DFT-PBEsol run on cubic Ta-W-Mo compound TaW2Mo (Fm-3m), (110) surface plane, 9.0 Å film finished: calculated band gap = 0.00 eV
hybrid DFT (HSE06) run on orthorhombic ordered InP0.4Sb0.6 (Immm), (010) surface plane, 5.8 Å film finished: calculated band gap = 0.00 eV
hybrid DFT (HSE06) run on Au3In4Bi3 (P3m1), (11-20) surface, 4.4 Å film (remark: doubtful) finished: calculated band gap = 0.36 eV
hybrid DFT (HSE06) run on hexagonal potassium chromite (KCrO2) (P6_3/mmc), (11-20) surface plane, 6.1 Å film (remark: not the ground state) finished: calculated band gap = 2.01 eV
hybrid DFT (HSE06) run on WMoCr (P4/nmm), (100) surface, 4.6 Å film finished: calculated band gap = 0.00 eV
hybrid DFT (HSE06) run on rhombohedral Y-Au-Cu-Zn compound Y4AuCu2Zn (R-3m) finished: calculated band gap = 0.00 eV
hybrid DFT (HSE06) run on weberite-type TaY3O7 (C222_1) finished: calculated band gap = 5.09 eV
hybrid DFT (HSE06) run on orthorhombic PbCd4Te5 (lead cadmium telluride) (Imm2), (100) surface plane, 9.2 Å film finished: calculated band gap = 1.94 eV
DFT (r2SCAN) run on hexagonal cesium manganese tribromide (CsMnBr3) (P6_3/mmc) (remark: not the ground state) finished: calculated band gap = 2.27 eV
DFT-PBEsol run on monoclinic La8Sb2Te4SeS (C2/m) finished: calculated band gap = 0.00 eV
PBEsol+SOC run on tetragonal Fe-Ir-Pt compound FeIrPt6 (I4/mmm) finished: calculated band gap = 0.00 eV
DFT (LDA) run on tetragonal In-Al compound In8Al (I4/mmm), (100) surface plane, 20.3 Å film finished: calculated band gap = 0.00 eV
HSE12s run on Y3AlSe2 (yttrium aluminum selenide), film, in (001) orientation,, about 13 Å thick (on the ordered crystal's own axes), with Sc for the outermost Y finished: calculated band gap = 0.00 eV
hybrid DFT (HSE06) run on hexagonal AuV4AsN2 (P-6m2), (11-20) surface plane, 7.5 Å film finished: calculated band gap = 0.00 eV
hybrid DFT (HSE06) run on tetragonal NaCuC2 (sodium copper carbide) (P4/mmm), (110) surface plane, 7.9 Å film finished: calculated band gap = 2.59 eV
hybrid DFT (HSE06) run on monoclinic Sr2LaO3 (strontium lanthanum oxide) (C2/m) finished: calculated band gap = 0.00 eV